First-principles data

surface-fluorinated monoclinic ZrO2(-111) (F coverage: 18.0 atoms/nm²), reaction Zr(py)2* + 4 F* → Zr vacancy + ZrF4(py)2(g) (py = pyridine) at a top Zr atom (originally bonded to already come out onto the surface, 6.4 Å from its site, and has 6 F), on a reconstructed surface, cell area 1.33 nm² | r2SCAN+rVV10 (remark: not checked against measurements; crowded by its periodic images; includes a rearrangement of the surface; the surface has many rebuilt forms, and lower ones may exist; the surface is metastable, as it has a lower form) | desorption energy of the etch product: 3.94 eV
LaCl3 (10-10), reaction La(NH3)* + 3 Cl* → La vacancy + LaCl3(NH3)(g) at a top La atom (originally bonded to 8 Cl), 1.96 nm² surface cell | RPBE//r2SCAN+rVV10 (remark: not checked against measurements) | desorption energy of the etch product: 1.95 eV
fluorinated α-Al2O3(0001) with 15.3 F/nm², reaction Al(acac)2* + F* → Al vacancy + AlF(acac)2(g) at a top Al atom (originally bonded to 3 O and 3 F), 1.37 nm² surface cell | RPBE//r2SCAN+rVV10 (remark: not checked against measurements; a state may be metastable) | desorption energy of the etch product: 0.06 eV
α-AlF3(01-12) plus one AlF3 unit, reaction Al(hfac)3* → Al(hfac)3(g) at the added Al atom (originally bonded to 5 F), 1.92 nm² surface cell | RPBE//r2SCAN+rVV10 (remark: not checked against measurements; a state may be metastable) | desorption energy of the etch product: -0.90 eV
chlorinated (-111) facet of m-HfO2 carrying 9.2 Cl per square nanometre, reaction HfI* + 3 Cl* → Hf vacancy + HfCl3I(g) at a top Hf atom (originally bonded to 4 O and 3 Cl), 1.31 nm² surface cell | RPBE//r2SCAN+rVV10 (remark: not checked against measurements; includes the strain of a crowded layer; may include a rearrangement of the surface) | desorption energy of the etch product: -0.67 eV
bare bixbyite In2O3(111), reaction In(CH3COO)3* + 3 H* (on O) → In vacancy holding 3 H + In(CH3COO)3(g) at a top In atom (originally bonded to 5 O), 1.78 nm² cell | r2SCAN+rVV10 (remark: not checked against measurements; a state may be metastable) | desorption energy of the etch product: 3.97 eV
InF3 (01-12), reaction In(CH3)2* + F* → In vacancy + InF(CH3)2(g) at a top In atom (originally bonded to 6 F), 1.17 nm² surface cell | ωB97M-V//r2SCAN+rVV10 (remark: not checked against measurements; a state may be metastable) | desorption energy of the etch product: 2.71 eV
β-ZrF4(100) with one ZrF4 adunit, reaction Zr(C2H5)3* + F* → ZrF(C2H5)3(g) at the added Zr atom (originally bonded to 6 F), 1.54 nm² surface cell | rev-vdW-DF2//r2SCAN+rVV10 (remark: not checked against measurements) | desorption energy of the etch product: 1.48 eV
amorphous-phase HfF4, reaction Hf(py)2* + 4 F* → Hf vacancy + HfF4(py)2(g) (py = pyridine) at a top Hf atom (originally bonded to 6 F), 1.39 nm² surface cell | ωB97M-V//r2SCAN+rVV10 (remark: not checked against measurements; a state may be metastable; one site of one small amorphous model) | desorption energy of the etch product: 3.66 eV
LaF3 (0001), reaction La(PMe3)* + 3 F* → La vacancy + LaF3(PMe3)(g) at a top La atom (originally bonded to 9 F), 1.33 nm² surface cell | ωB97M-V//r2SCAN+rVV10 (remark: not checked against measurements) | desorption energy of the etch product: 6.55 eV
CoCl2 (10-14), reaction Co(NH3)2* + 2 Cl* → Co vacancy + CoCl2(NH3)2(g) at a top Co atom (originally bonded to 5 Cl), 1.49 nm² surface cell | ωB97M-V//r2SCAN+rVV10 (remark: not checked against measurements; another spin state is close in energy) | desorption energy of the etch product: 2.70 eV
fluorinated wurtzite ZnO(10-10) with 11.9 F/nm², reaction Zn(DME)* + 2 F* → Zn vacancy + ZnF2(DME)(g) (DME = 1,2-dimethoxyethane) at a top Zn atom (originally bonded to 4 F and 1 O), 1.34 nm² surface cell | ωB97M-V//r2SCAN+rVV10 (remark: not checked against measurements; the surface is metastable, as it has a lower form) | desorption energy of the etch product: 2.91 eV
β-ZrF4(100) with one added ZrF4 unit, reaction ZrCl2* + 2 F* → ZrF2Cl2(g) at the added Zr atom (originally bonded to 6 F), 1.54 nm² cell | r2SCAN+rVV10 (remark: not checked against measurements) | desorption energy of the etch product: 1.87 eV
NiCl2 (10-14), reaction Ni(NH3)2* + 2 Cl* → Ni vacancy + NiCl2(NH3)2(g) at a top Ni atom (originally bonded to 5 Cl), 1.44 nm² surface cell | RPBE//r2SCAN+rVV10 (remark: not checked against measurements; another spin state is close in energy) | desorption energy of the etch product: 0.46 eV
amorphous HfOF2, reaction HfCl4* → Hf vacancy + HfCl4(g) at a top Hf atom (originally bonded to 6 F), 1.39 nm² cell | HSE06-D3(BJ)//r2SCAN+rVV10 (remark: not checked against measurements; a state may be metastable; one site of one small amorphous model) | desorption energy of the etch product: 2.19 eV
ScF3(100), fivefold site, reaction Sc* + 3 F* → Sc vacancy + ScF3(g) at a top Sc atom (originally bonded to 5 F), 1.62 nm² surface cell | r2SCAN+rVV10 (remark: not checked against measurements; the vacancy's form may be peculiar to r2SCAN+rVV10) | desorption energy of the etch product: 5.42 eV
SnF4 (001), reaction Sn(CH3)3* + F* → Sn vacancy + SnF(CH3)3(g) at a top Sn atom (originally bonded to 6 F), 1.65 nm² surface cell | rev-vdW-DF2//r2SCAN+rVV10 (remark: not checked against measurements; a state may be metastable) | desorption energy of the etch product: 2.13 eV
amorphous-phase AlOF, reaction AlCl2* + F* → Al vacancy + AlFCl2(g) at a top Al atom (originally bonded to 4 F and 2 O), on a reconstructed surface, cell area 1.39 nm² | r2SCAN+rVV10 (remark: not checked against measurements; a state may be metastable; one site of one small amorphous model) | desorption energy of the etch product: 5.33 eV